Calculations on hexagonal TaMoN2 (space group P-6) with PET-OMat-S (machine-learned potential) yield an average volume per atom of 11.2 Å3/atom.
With HSE06, we obtain for tetragonal BaFe2PAs (space group I4mm) a lowest zone-centre optic mode frequency (negative when imaginary) of 97.66 1/cm.
Calculations on HgMg3TeSe3 (space group R3m) with PBEsol (remark: doubtful) yield a static k value of 10.5.
With r2SCAN, we obtain for AuAg3 (space group I4/mmm) an average volume per atom of 17.3 Å3/atom.
With HSE06, we obtain for trigonal Hf6CO2 (space group P-31m) a calculated band gap Eg of 0.00 eV.
Calculations on CuSc2O (space group R3m) with LDA yield a near-Fermi-level density of states (DOS, window half-width ≈ 0.2 eV) of 0.770 states/eV per atom and a ⟨vF⟩ of 2.325 10⁵ m/s.
Calculations on K2TlAsBr6 (space group R3) (on the lattice of K2TlAsCl6) with PBEsol (remark: doubtful) yield a static k value of 15.7.
With r²SCAN+D3(BJ)-ATM, we obtain for K2CaTiS4 (space group P2/m) an electron band mass of 0.79 mₑ.
With r²SCAN+D3(BJ), we obtain for orthorhombic ordered Al0.5In0.5P0.25As0.25Sb0.5 (space group Fmm2) (-1% uniaxial strain along [100]) a strain energy of 0.766 meV atom⁻¹ and a uniaxial tensile stress (negative in compression) of -0.897 GPa.
With r²SCAN+rVV10, we obtain for tetragonal Ta3Se2 (space group I4/mmm) a lowest zone-centre optic mode frequency (negative when imaginary) of 52.04 1/cm.
With HSE06, we obtain for Pd6InSn (space group Fm-3m) (remark: doubtful: it includes the strain energy of another functional's geometry) a formation energy of -0.66 eV atom⁻¹.
With r²SCAN+SOC, we obtain for monoclinic BaGa (space group C2/m) an average volume per atom of 39.3 Å3/atom.
Calculations on rhombohedral RbScIn2I6 (space group R3) with PET-MAD-S 1.6 (machine-learned potential) yield a shear modulus (VRH average) of 1.88 GPa, an aggregate Young's modulus Y (VRH) of 5.32 GPa, a C11 of 13.45 GPa, a C12 of 11.82 GPa, a C13 of 8.09 GPa and a C33 of 11.08 GPa.
With r2SCAN, we obtain for GeSnS2 (space group C2/m) (remark: without LO-TO splitting) a highest optical phonon frequency at Γ of 246 1/cm.
Calculations on rhombohedral ordered Mg0.6Zn0.4S0.6Se0.4 (space group R3m) (-2.25% uniaxial strain along [1-100], other dimensions held) with HSE06 yield a calculated band gap Eg of 3.17 eV.
With LDA, we obtain for 4H-ZnS (+1% uniaxial strain along [11-20]) a calculated minimum direct band gap of 1.888 eV. Experiment gives unstrained ZnS (4H, P63mc) a band gap of 3.85 eV.
Calculations on hexagonal Nb4InC2Te (space group P-6m2) with PBEsol yield a bulk modulus K of 175 GPa.
With PBEsol, we obtain for monoclinic KICl (space group Cm) a formation energy of -1.32 eV atom⁻¹.
With r2SCAN, we obtain for tetragonal MoCuPt (space group I4mm) a formation energy of -0.10 eV atom⁻¹.
Calculations on orthorhombic Zr2Ni2Sn (space group Cmmm) (-0.75% biaxial strain in the (010) plane) with PBEsol yield a lowest zone-centre optic mode frequency (negative when imaginary) of 94.71 1/cm.
With PET-OMat-S (machine-learned potential), we obtain for monoclinic ordered CdS0.8Se0.2 (space group Cm) a shear modulus (VRH average) of 17.15 GPa, an aggregate Young's modulus Y (VRH) of 46.28 GPa, a Poisson's ratio (Hill) of 0.349, a polycrystalline longitudinal elastic wave velocity vl of 3.945 km s⁻¹, a vt (polycrystal) of 1.899 km s⁻¹ and a Debye temperature (elastic) of 212.2 K.
With r2SCAN, we obtain for tetragonal ordered Hg0.5Mg0.5Se0.75Te0.25 (space group P-4m2) an average volume per atom of 29.2 Å3/atom.
With PBEsol, we obtain for orthorhombic GdIr3Pt2 (space group Cmmm) an a-axis lattice constant of 5.247 angstrom, a b of 9.085 angstrom, a length of lattice vector c of 4.344 angstrom, a mass per unit volume of 18.03 g cm⁻³, a mean nearest-neighbour distance of 2.699 angstrom and an average distance between Ir and its 8 nearest neighbours of 2.636 angstrom.
Calculations on tetragonal ScHfPtZn (space group P4mm) with PET-OMAD-S (machine-learned potential) yield a bulk modulus K of 111 GPa.